Si, Nb<sub>i</sub> defect, most stable configuration of each charge state; DD-r2SCAN; elastic dipole P at charge +2, Fermi level at the valence band maximum, with P<sub>ij</sub> = P δ<sub>ij</sub> (positive for expansion of the host): 7.7 eV